{"compound": "the aqueous equilibrium [Al(C2H3O2)(H2O)5]²⁺ + C2H3O2⁻ ⇌ [Al(C2H3O2)2(H2O)4]⁺ + H2O", "system": "ligand, in any protonation state: acetate", "method": "ωB97M-V/SMD//B3LYP-D4 with 12 explicit outer waters plus a DLPNO-CCSD(T) correction found without them", "remark": "the same calculation in ωB97M-V/SMD missed its lab check; the method's mean absolute error on like measurements is 2.3 log units", "decadic logarithm of the complexation constant at 25 °C": 1.6}
{"compound": "aqueous-phase ligand exchange equilibrium [Fe(H2O)6]³⁺ + NH2OH ⇄ [Fe(NH2OH)(H2O)5]³⁺ + H2O", "system": "ligand, in any protonation state: hydroxylamine", "method": "ωB97M-V/C-PCM//B3LYP-D4 with no outer waters", "remark": "the same calculation in ωB97M-V/SMD missed its lab check", "decadic logarithm of the complexation constant at 25 °C": 10.6}
{"compound": "reaction [AuCl2(H2O)2]⁺ + Cl⁻ ⇌ [AuCl3(H2O)] + H2O in aqueous solution", "method": "LC-ωPBE-D3(BJ)/SMD//B3LYP-D4 with no outer waters", "remark": "the same calculation in ωB97M-V/SMD missed its lab check; the method's mean absolute error on like measurements is 8.8 log units", "decadic logarithm of the complexation constant at 25 °C": 19.3}
{"compound": "aqueous-phase ligand exchange equilibrium [Ga(H2O)6]³⁺ + C2H3N3 ⇄ [Ga(C2H3N3)(H2O)5]³⁺ + H2O", "system": "ligand, in any protonation state: 1,2,3-triazole", "method": "PBE0-D3(BJ)/SMD//B3LYP-D4 with 12 explicit outer waters", "remark": "the same calculation in ωB97M-V/SMD missed its lab check; the method's mean absolute error on like measurements is 2.2 log units", "decadic logarithm of the complexation constant at 25 °C": -1.0}
{"compound": "aqueous complexation reaction [Mn(H2O)6]³⁺ + HO2⁻ = [Mn(HO2)(H2O)5]²⁺ + H2O", "system": "ligand, in any protonation state: peroxide", "method": "LC-ωPBE-D3(BJ)/SMD//B3LYP-D4 with no outer waters", "remark": "the same calculation in ωB97M-V/SMD missed its lab check; the method's mean absolute error on like measurements is 8.8 log units; spin-contaminated", "decadic logarithm of the complexation constant at 25 °C": 33.0}
{"compound": "F⁻ binding to [Ti(H2O)6]³⁺ in water to give [TiF(H2O)5]²⁺ and H2O", "method": "PBE0-D3(BJ)/SMD//B3LYP-D4 with 12 explicit outer waters", "remark": "the same calculation in ωB97M-V/SMD missed its lab check; the method's mean absolute error on like measurements is 2.2 log units", "decadic logarithm of the complexation constant at 25 °C": 8.5}
{"compound": "[Ni(H2O)6]²⁺ + H2P2O7²⁻ = [Ni(H2P2O7)(H2O)5] + H2O (aqueous)", "system": "ligand, in any protonation state: pyrophosphate", "method": "ωB97M-V/C-PCM//B3LYP-D4 with no outer waters", "remark": "the same calculation in ωB97M-V/SMD missed its lab check", "decadic logarithm of the complexation constant at 25 °C": 17.6}
{"compound": "ligand substitution in aqueous medium according to [Bi(HO2)2(H2O)4]⁺ + HO2⁻ → [Bi(HO2)2(H2O2)(OH)] + 3 H2O", "system": "ligand, in any protonation state: peroxide", "method": "ωB97M-V/C-PCM//B3LYP-D4 with no outer waters", "remark": "the same calculation in ωB97M-V/SMD missed its lab check", "decadic logarithm of the complexation constant at 25 °C": 22.2}
{"compound": "binding of Cl⁻ to [ZrCl5(H2O)]⁻ in water to give [ZrCl6]²⁻ and H2O", "method": "PBE0-D3(BJ)/SMD//B3LYP-D4 with 12 explicit outer waters", "remark": "the same calculation in ωB97M-V/SMD missed its lab check; the method's mean absolute error on like measurements is 2.2 log units", "decadic logarithm of the complexation constant at 25 °C": -6.4}
{"compound": "aqueous-phase ligand substitution step [Pt(NH3)2(H2O)2]²⁺ + NH3 ⇄ [Pt(NH3)3(H2O)]²⁺ + H2O", "method": "ωB97M-V/SMD//B3LYP-D4 with no outer waters", "remark": "this method missed its lab check; the method's mean absolute error on like measurements is 8.1 log units", "decadic logarithm of the complexation constant at 25 °C": 13.4, "standard free energy of reaction (ΔG°_r, 25 °C) [kJ mol⁻¹]": -76.4}
{"compound": "aqueous equilibrium [Ni(SO4)(H2O)5] + SO4²⁻ ⇌ [Ni(SO4)2(H2O)4]²⁻ + H2O", "system": "ligand, in any protonation state: sulfate", "method": "ωB97M-V/SMD//B3LYP-D4 with no outer waters", "remark": "this method missed its lab check; the method's mean absolute error on like measurements is 8.1 log units", "decadic logarithm of the complexation constant at 25 °C": 7.1, "standard free energy of reaction (ΔG°_r, 25 °C) [kJ mol⁻¹]": -40.7}
{"compound": "complexation reaction [CrF3(H2O)3] + F⁻ ⇌ [CrF4(H2O)2]⁻ + H2O in aqueous solution", "method": "ωB97M-V/SMD//B3LYP-D4 with no outer waters", "remark": "this method missed its lab check; the method's mean absolute error on like measurements is 8.1 log units; a structure keeps a stray imaginary mode", "decadic logarithm of the complexation constant at 25 °C": 15.4, "standard free energy of reaction (ΔG°_r, 25 °C) [kJ mol⁻¹]": -87.8}
{"compound": "reaction [Ge(H2O)4]²⁺ + Cl⁻ ⇌ [GeCl(H2O)2]⁺ + 2 H2O in aqueous solution", "method": "ωB97M-V/C-PCM//B3LYP-D4 with no outer waters", "remark": "the same calculation in ωB97M-V/SMD missed its lab check", "decadic logarithm of the complexation constant at 25 °C": 14.2}
{"compound": "Cl⁻ binding to [Rh(H2O)6]³⁺ in water to give [RhCl(H2O)5]²⁺ and H2O", "method": "r2SCAN-D4/SMD//B3LYP-D4 with 12 explicit outer waters", "remark": "the same calculation in ωB97M-V/SMD missed its lab check; the method's mean absolute error on like measurements is 1.9 log units", "decadic logarithm of the complexation constant at 25 °C": 3.2}
{"compound": "ligand substitution in aqueous medium according to [Cu(C2H3O2)(H2O)5]⁺ + C2H3O2⁻ → [Cu(C2H3O2)2(H2O)3] + 2 H2O", "system": "ligand, in any protonation state: acetate", "method": "LC-ωPBE-D3(BJ)/SMD//B3LYP-D4 with no outer waters", "remark": "the same calculation in ωB97M-V/SMD missed its lab check; the method's mean absolute error on like measurements is 8.8 log units", "decadic logarithm of the complexation constant at 25 °C": 8.7}
{"compound": "aqueous-phase ligand substitution step [Co(NH3)3(H2O)3]²⁺ + NH3 ⇄ [Co(NH3)4(H2O)2]²⁺ + H2O", "method": "PBE0-D3(BJ)/SMD//B3LYP-D4 with 12 explicit outer waters", "remark": "the same calculation in ωB97M-V/SMD missed its lab check; the method's mean absolute error on like measurements is 2.2 log units", "decadic logarithm of the complexation constant at 25 °C": 2.7}